{"compound": "tellurium-doped InP (F-43m) with a dopant concentration of 6.1×10²⁰ atoms/cm³ (3.12% of the phosphorus replaced)", "system": "neutral dopants in a periodic supercell, lattice constants fixed at the undoped r2SCAN+rVV10 values, without SOC", "method": "TASK on r2SCAN geometries", "remark": "not checked against measurements; the sampled k-points may miss some valleys", "E_F − E_C (undoped host with the same number of electrons in jellium) [eV]": 0.738}
{"compound": "tellurium-doped InP (F-43m) with a dopant concentration of 7.3×10²⁰ atoms/cm³ (3.7% of the phosphorus replaced)", "system": "neutral dopants in a periodic supercell, lattice constants fixed at the undoped r2SCAN+rVV10 values, without SOC", "method": "LAK on r2SCAN geometries", "remark": "not checked against measurements; the sampled k-points may miss some valleys", "Fermi level position with respect to the conduction band edge (E_F − E_c) [eV]": 0.811}
{"compound": "ZnO (space group P6_3mc) doped with 5.9×10²⁰ cm⁻³ of Al replacing 1.39% of the Zn atoms", "system": "periodic charge-neutral doping, pristine r2SCAN lattice constants, SOC not included", "method": "LAK on r2SCAN geometries", "remark": "not checked against measurements", "Fermi energy referenced to the CBM (RBA, dopant-free host, same electron density) [eV]": 0.835, "DOS at the Fermi level in the rigid-band approximation (undoped host, same electron density) [per eV per cm³]": 1.4e+21}
{"compound": "selenium-doped InAs (F-43m) with a dopant concentration of 2.8×10²⁰ atoms/cm³ (1.56% of the arsenic replaced)", "system": "neutral dopants in a periodic supercell, lattice constants fixed at the undoped r2SCAN+rVV10 values, without SOC", "method": "TASK on r2SCAN geometries", "remark": "not checked against measurements; the sampled k-points may miss some valleys", "Fermi level position with respect to the conduction band edge (E_F − E_c) [eV]": 1.134}